Calculated properties

[GGA-PBEsol] AlB2N3 in I-4m2, +1.6% biaxial strain in the (001) plane, other dimensions held: energy relative to the unstrained cell = 7.851 meV/atom, mean in-plane stress, positive in tension = 10.64 GPa
[optB88-vdW] zinc-blende ZnO, +1.5% biaxial strain in the (001) plane: energy relative to the unstrained cell = 1.171 meV/atom, mean in-plane stress, positive in tension = 1.210 GPa
[PET-OMAD-S (machine-learned potential)] zinc telluride, -0.5% biaxial strain in the (001) plane: energy relative to the unstrained cell = 0.289 meV/atom, mean in-plane stress, positive in tension = -0.328 GPa
[WC] antifluorite magnesium silicide, -1.5% uniaxial strain along [001]: energy relative to the unstrained cell = 1.784 meV/atom, uniaxial stress, positive in tension = -1.752 GPa
[PET-OMAD-S (machine-learned potential)] sodium azide in R-3m, +1.6% biaxial strain in the (0001) plane: energy relative to the unstrained cell = 0.873 meV/atom, mean in-plane stress, positive in tension = 0.602 GPa
[r²SCAN] SnSi5 in I-4m2, +3% biaxial strain in the (001) plane: energy relative to the unstrained cell = 18.40 meV/atom, mean in-plane stress, positive in tension = 4.251 GPa
[PET-OMAD-S (machine-learned potential)] Li2CN2 in I4/mmm, -1% uniaxial strain along [001]: energy relative to the unstrained cell = 0.343 meV/atom, uniaxial stress, positive in tension = -0.927 GPa
[MACE-MPA-0 (machine-learned potential)] Ti2Cd in I4/mmm, +1.6% biaxial strain in the (001) plane: energy relative to the unstrained cell = 3.428 meV/atom, mean in-plane stress, positive in tension = 1.782 GPa
[LDA] gahnite (zinc aluminate), +0.8% uniaxial strain along [001]: energy relative to the unstrained cell = 0.359 meV/atom, uniaxial stress, positive in tension = 1.563 GPa
[PET-MAD-S 1.6 (machine-learned potential)] rock-salt NaBr in Fm-3m, +2% biaxial strain in the (111) plane: energy relative to the unstrained cell = 2.546 meV/atom, mean in-plane stress, positive in tension = 0.757 GPa
[r2SCAN+rVV10] TiMoN2 in Imm2, -1.6% biaxial strain in the (001) plane: energy relative to the unstrained cell = 14.01 meV/atom, mean in-plane stress, positive in tension = -14.34 GPa
[PET-OMAD-S (machine-learned potential)] MgZnO2 in R-3m, -1.5% biaxial strain in the (11-20) plane: energy relative to the unstrained cell = 4.944 meV/atom, mean in-plane stress, positive in tension = -5.548 GPa
[WC] SiGe in P-6m2, -3.6% biaxial strain in the (10-10) plane: energy relative to the unstrained cell = 34.20 meV/atom, mean in-plane stress, positive in tension = -7.278 GPa
[MACE-MPA-0 (machine-learned potential)] zinc germanium nitride in R-3m, -0.5% biaxial strain in the (0001) plane: energy relative to the unstrained cell = 0.711 meV/atom, mean in-plane stress, positive in tension = -2.274 GPa
[GGA-PBEsol] Si2GeSn in P-4m2, -1.5% biaxial strain in the (001) plane, other dimensions held: energy relative to the unstrained cell = 5.657 meV/atom, mean in-plane stress, positive in tension = -2.609 GPa
[PET-OMat-S (machine-learned potential)] TiSiC2 in R3m, +2% uniaxial strain along [1-100]: energy relative to the unstrained cell = 3.640 meV/atom, uniaxial stress, positive in tension = 5.081 GPa
[GGA-PBE] AgAlS2 in P3m1, +0.75% uniaxial strain along [0001]: energy relative to the unstrained cell = 0.449 meV/atom, uniaxial stress, positive in tension = 1.074 GPa
[AM05] magnesium germanium nitride in P3m1, +1.5% biaxial strain in the (0001) plane, other dimensions held: energy relative to the unstrained cell = 5.123 meV/atom, mean in-plane stress, positive in tension = 4.385 GPa
[PBE+D3(BJ)] cubic boron phosphide, +1% uniaxial strain along [111]: energy relative to the unstrained cell = 1.446 meV/atom, uniaxial stress, positive in tension = 4.148 GPa
[PET-OMat-S (machine-learned potential)] tetragonal silicon disulfide, -3% biaxial strain in the (001) plane: energy relative to the unstrained cell = 3.091 meV/atom, mean in-plane stress, positive in tension = -0.723 GPa
[Buckingham (force field)] anatase (titania), +3% biaxial strain in the (110) plane: energy relative to the unstrained cell = 12.33 meV/atom, mean in-plane stress, positive in tension = 5.697 GPa
[CHGNet 0.3.0 (machine-learned potential)] β-lithium antimonide, -1.6% biaxial strain in the (001) plane: energy relative to the unstrained cell = -0.837 meV/atom, mean in-plane stress, positive in tension = 0.395 GPa
[MACE-MPA-0 (machine-learned potential)] zinc(II) selenide, +1% uniaxial strain along [111]: energy relative to the unstrained cell = 0.682 meV/atom, uniaxial stress, positive in tension = 0.921 GPa
[rev-vdW-DF2] B2PSb in R3m, +1% biaxial strain in the (0001) plane: energy relative to the unstrained cell = 2.805 meV/atom, mean in-plane stress, positive in tension = 2.914 GPa